Relaxed structures from a DFT study of the reaction O-H* + ZnEt2 → O-ZnEt* + C2H6 (first ligand exchange) on hydroxylated monoclinic ZrO2(001), with 7.5 bridging OH per nm²

They can include metastable forms, forms that only their symmetry keeps from distorting, and reference structures, such as a clean host or a free molecule. Many lattices were held, and may come from another functional. Learned potentials proposed many of the starting structures, and made any amorphous part.

A slab (2 C, 20 H, 72 O, 1 Zn and 32 Zr atoms), relaxed in r2SCAN+rVV10 with the first 36 atoms held:
127
Lattice="10.2553 0 0 0 10.4642 0 0 0 27.5" pbc="T T F"
H 3.344 1.965 6.001
H 8.471 1.965 6.001
H 3.344 7.197 6
H 8.47 7.197 6.002
O 3.894 1.322 6.456
O 9.021 1.323 6.457
O 3.893 6.554 6.456
O 9.021 6.554 6.457
H 0.603 0.282 6.557
H 5.73 0.278 6.562
H 0.602 5.511 6.561
H 5.73 5.51 6.561
O 4.349 3.903 6.783
O 9.478 3.904 6.783
O 4.349 9.136 6.783
O 9.477 9.136 6.783
O 1.222 0.825 7.076
O 6.349 0.824 7.077
O 1.222 6.057 7.077
O 6.349 6.056 7.077
Zr 3.026 5.014 7.702
Zr 8.153 5.014 7.702
Zr 3.026 10.246 7.702
Zr 8.154 10.246 7.702
Zr 5.121 2.435 7.93
Zr 10.249 2.435 7.93
Zr 5.122 7.667 7.93
Zr 10.249 7.667 7.93
O 1.74 3.493 8.247
O 6.868 3.492 8.246
O 1.74 8.725 8.247
O 6.868 8.724 8.246
O 3.649 1.244 9.036
O 8.777 1.244 9.037
O 3.649 6.476 9.036
O 8.777 6.476 9.037
O 4.067 3.925 9.346
O 9.197 3.925 9.34
O 4.068 9.157 9.34
O 9.197 9.155 9.338
O 0.862 1.637 9.84
O 5.989 1.639 9.842
O 0.862 6.869 9.841
O 5.988 6.869 9.845
Zr 2.494 2.8 10.245
Zr 7.625 2.801 10.242
Zr 2.497 8.031 10.241
Zr 7.626 8.03 10.242
Zr 4.758 0.227 10.675
Zr 9.888 0.221 10.674
Zr 4.759 5.456 10.682
Zr 9.887 5.456 10.677
O 1.315 4.284 11.001
O 6.436 4.278 11.004
O 1.31 9.507 11
O 6.439 9.514 10.995
O 3.188 1.339 11.628
O 8.316 1.336 11.63
O 3.187 6.572 11.635
O 8.319 6.568 11.628
O 3.656 3.882 11.948
O 8.785 3.878 11.925
O 3.661 9.115 11.926
O 8.787 9.109 11.926
O 0.409 0.932 12.55
O 5.53 0.934 12.565
O 0.412 6.169 12.564
O 5.531 6.163 12.57
Zr 2.09 4.994 12.887
Zr 7.222 4.992 12.886
Zr 2.097 10.231 12.882
Zr 7.213 10.214 12.879
Zr 4.345 2.416 13.33
Zr 9.465 2.406 13.307
Zr 4.348 7.664 13.313
Zr 9.476 7.652 13.319
O 0.871 3.558 13.681
O 5.992 3.573 13.711
O 0.873 8.803 13.712
O 6.01 8.776 13.688
O 2.774 1.284 14.221
O 7.883 1.285 14.224
O 2.773 6.529 14.239
O 7.92 6.515 14.222
O 8.344 3.961 14.512
O 3.216 9.213 14.519
O 8.341 9.201 14.51
O 3.203 3.975 14.562
O 10.207 1.719 15.284
O 5.085 1.762 15.332
O 5.085 6.986 15.322
O 10.228 6.997 15.333
Zr 6.851 2.785 15.623
Zr 1.626 2.856 15.637
Zr 1.713 8.042 15.608
Zr 6.869 7.992 15.627
Zr 3.843 5.462 15.842
Zr 8.92 0.209 15.861
Zr 3.778 0.264 15.872
Zr 8.989 5.408 15.874
O 0.472 4.374 16.412
O 5.623 4.423 16.441
O 5.612 9.641 16.415
O 0.501 9.66 16.439
O 7.608 1.323 16.795
O 2.489 1.425 16.803
O 7.597 6.52 16.774
O 2.508 6.573 16.826
H 6.258 4.996 16.918
H 6.224 10.195 16.936
H 1.103 10.192 16.99
O 8.053 3.894 17.11
O 8.078 9.115 17.092
O 2.917 9.169 17.102
O 2.927 4.014 17.232
H 8.591 3.236 17.561
H 3.478 8.539 17.564
H 8.616 8.493 17.595
H 3.414 3.317 17.686
Zn 1.417 5.224 17.981
H 9.102 6.799 18.849
H 0.242 7.895 18.827
C 10 7.101 19.401
C 0.678 5.907 19.645
H 0.142 5.121 20.185
H 1.507 6.211 20.294
H 9.652 7.561 20.334

A slab (2 C, 20 H, 72 O, 1 Zn and 32 Zr atoms), relaxed in r2SCAN+rVV10 with the first 36 atoms held:
127
Lattice="10.2553 0 0 0 10.4642 0 0 0 27.5" pbc="T T F"
H 3.344 1.965 6.001
H 8.471 1.965 6.001
H 3.344 7.197 6
H 8.47 7.197 6.002
O 3.894 1.322 6.456
O 9.021 1.323 6.457
O 3.894 6.554 6.456
O 9.021 6.554 6.456
H 0.603 0.282 6.557
H 5.73 0.278 6.562
H 0.602 5.511 6.561
H 5.73 5.51 6.561
O 4.349 3.903 6.783
O 9.478 3.904 6.783
O 4.349 9.136 6.783
O 9.477 9.136 6.783
O 1.222 0.825 7.076
O 6.349 0.824 7.078
O 1.222 6.057 7.077
O 6.349 6.056 7.077
Zr 3.026 5.014 7.702
Zr 8.153 5.014 7.702
Zr 3.026 10.246 7.702
Zr 8.154 10.246 7.702
Zr 5.121 2.435 7.93
Zr 10.249 2.435 7.93
Zr 5.122 7.667 7.93
Zr 10.249 7.667 7.93
O 1.74 3.493 8.247
O 6.868 3.492 8.246
O 1.74 8.725 8.247
O 6.868 8.724 8.246
O 3.649 1.244 9.036
O 8.777 1.244 9.037
O 3.649 6.476 9.036
O 8.777 6.476 9.036
O 4.067 3.925 9.346
O 9.196 3.925 9.34
O 4.069 9.157 9.34
O 9.196 9.155 9.339
O 0.863 1.637 9.84
O 5.989 1.64 9.842
O 0.861 6.869 9.842
O 5.988 6.869 9.846
Zr 2.495 2.8 10.245
Zr 7.625 2.801 10.242
Zr 2.497 8.031 10.241
Zr 7.626 8.03 10.242
Zr 4.758 0.227 10.675
Zr 9.888 0.221 10.675
Zr 4.759 5.456 10.682
Zr 9.887 5.456 10.676
O 1.316 4.286 11
O 6.437 4.278 11.004
O 1.311 9.507 11.001
O 6.439 9.514 10.995
O 3.189 1.339 11.628
O 8.317 1.336 11.63
O 3.188 6.572 11.635
O 8.319 6.568 11.628
O 3.657 3.882 11.947
O 8.786 3.879 11.925
O 3.662 9.116 11.927
O 8.788 9.109 11.926
O 0.409 0.93 12.551
O 5.531 0.934 12.566
O 0.413 6.168 12.564
O 5.532 6.163 12.571
Zr 2.091 4.995 12.886
Zr 7.223 4.992 12.887
Zr 2.098 10.232 12.882
Zr 7.214 10.216 12.88
Zr 4.347 2.417 13.329
Zr 9.466 2.406 13.307
Zr 4.35 7.665 13.313
Zr 9.477 7.653 13.319
O 0.874 3.555 13.678
O 5.994 3.572 13.711
O 0.876 8.803 13.712
O 6.012 8.777 13.689
O 2.776 1.285 14.222
O 7.884 1.286 14.225
O 2.774 6.53 14.239
O 7.922 6.516 14.222
O 8.346 3.961 14.513
O 3.217 9.214 14.521
O 8.343 9.201 14.511
O 3.206 3.976 14.561
O 10.21 1.718 15.282
O 5.087 1.764 15.334
O 5.086 6.989 15.323
O 10.229 6.999 15.335
Zr 6.854 2.785 15.624
Zr 1.63 2.854 15.633
Zr 1.715 8.044 15.609
Zr 6.872 7.993 15.627
Zr 3.845 5.463 15.84
Zr 8.924 0.21 15.862
Zr 3.782 0.264 15.873
Zr 8.991 5.408 15.875
O 0.474 4.372 16.404
O 5.626 4.427 16.437
O 5.616 9.643 16.417
O 0.506 9.665 16.439
O 7.615 1.327 16.797
O 2.49 1.423 16.804
O 7.599 6.522 16.775
O 2.509 6.573 16.826
H 6.261 5.003 16.911
H 6.229 10.193 16.938
H 1.11 10.203 16.981
O 8.055 3.896 17.112
O 8.08 9.116 17.093
O 2.922 9.167 17.103
O 2.93 4.012 17.23
H 8.593 3.239 17.564
H 3.487 8.536 17.559
H 8.62 8.494 17.594
H 3.413 3.315 17.685
Zn 1.415 5.221 17.971
H 9.148 6.886 18.821
H 0.334 7.924 18.834
C 10.05 7.145 19.39
C 0.671 5.908 19.633
H 0.09 5.139 20.152
H 1.499 6.167 20.302
H 9.708 7.607 20.325

A slab (2 C, 20 H, 72 O, 1 Zn and 32 Zr atoms), relaxed in r2SCAN+rVV10 with the first 36 atoms held:
127
Lattice="10.2553 0 0 0 10.4642 0 0 0 27.5" pbc="T T F"
H 3.344 1.965 6.001
H 8.471 1.965 6.001
H 3.344 7.197 6
H 8.47 7.197 6.002
O 3.894 1.322 6.456
O 9.021 1.323 6.457
O 3.894 6.554 6.456
O 9.021 6.554 6.456
H 0.603 0.282 6.557
H 5.73 0.278 6.562
H 0.602 5.511 6.561
H 5.73 5.51 6.561
O 4.349 3.903 6.783
O 9.478 3.904 6.783
O 4.349 9.136 6.783
O 9.477 9.136 6.783
O 1.222 0.825 7.076
O 6.349 0.824 7.078
O 1.222 6.057 7.077
O 6.349 6.056 7.077
Zr 3.026 5.014 7.702
Zr 8.153 5.014 7.702
Zr 3.026 10.246 7.702
Zr 8.154 10.246 7.702
Zr 5.121 2.435 7.93
Zr 10.249 2.435 7.93
Zr 5.122 7.667 7.93
Zr 10.249 7.667 7.93
O 1.74 3.493 8.247
O 6.868 3.492 8.246
O 1.74 8.725 8.247
O 6.868 8.724 8.246
O 3.649 1.244 9.036
O 8.777 1.244 9.037
O 3.649 6.476 9.036
O 8.777 6.476 9.036
O 4.067 3.924 9.346
O 9.196 3.925 9.34
O 4.069 9.157 9.34
O 9.196 9.154 9.339
O 0.863 1.637 9.839
O 5.99 1.638 9.841
O 0.861 6.869 9.841
O 5.989 6.868 9.845
Zr 2.494 2.8 10.244
Zr 7.624 2.801 10.242
Zr 2.497 8.031 10.24
Zr 7.625 8.03 10.243
Zr 4.759 0.227 10.675
Zr 9.888 0.221 10.674
Zr 4.759 5.456 10.682
Zr 9.886 5.456 10.676
O 1.316 4.287 10.998
O 6.435 4.277 11.003
O 1.31 9.506 11
O 6.438 9.512 10.996
O 3.188 1.339 11.627
O 8.316 1.336 11.63
O 3.187 6.572 11.635
O 8.318 6.568 11.63
O 3.656 3.882 11.946
O 8.785 3.878 11.924
O 3.661 9.115 11.926
O 8.787 9.109 11.928
O 0.409 0.931 12.548
O 5.531 0.935 12.564
O 0.412 6.169 12.564
O 5.532 6.165 12.568
Zr 2.091 4.995 12.885
Zr 7.222 4.991 12.886
Zr 2.097 10.231 12.88
Zr 7.213 10.215 12.881
Zr 4.346 2.417 13.328
Zr 9.466 2.405 13.306
Zr 4.349 7.663 13.314
Zr 9.475 7.651 13.321
O 0.875 3.552 13.673
O 5.99 3.575 13.711
O 0.87 8.808 13.714
O 6.008 8.779 13.692
O 2.774 1.285 14.22
O 7.883 1.285 14.224
O 2.774 6.529 14.239
O 7.917 6.515 14.225
O 8.343 3.96 14.511
O 3.215 9.213 14.518
O 8.34 9.199 14.516
O 3.205 3.976 14.561
O 10.212 1.71 15.278
O 5.088 1.759 15.327
O 5.087 6.982 15.324
O 10.231 6.995 15.328
Zr 1.631 2.85 15.63
Zr 6.852 2.783 15.62
Zr 1.714 8.044 15.606
Zr 6.866 7.995 15.63
Zr 3.84 5.461 15.846
Zr 8.923 0.209 15.865
Zr 3.78 0.264 15.871
Zr 8.984 5.412 15.873
O 0.465 4.367 16.386
O 5.616 4.414 16.444
O 5.608 9.639 16.421
O 0.493 9.647 16.456
O 7.616 1.329 16.796
O 2.494 1.426 16.803
O 7.623 6.546 16.788
O 2.502 6.574 16.823
H 6.246 4.962 16.954
H 1.098 10.169 17.012
H 6.218 10.181 16.953
O 8.042 3.902 17.109
O 8.065 9.128 17.103
O 2.916 9.172 17.098
O 2.911 4.017 17.229
H 8.573 3.248 17.574
H 3.466 8.547 17.58
H 8.59 8.476 17.578
H 3.39 3.318 17.688
Zn 1.367 5.239 17.944
H 1.091 8.035 19.213
C 0.679 5.923 19.631
H 9.841 6.003 19.575
C 1.291 7.283 19.984
H 2.38 7.223 20.081
H 0.879 5.198 20.428
H 0.904 7.678 20.931
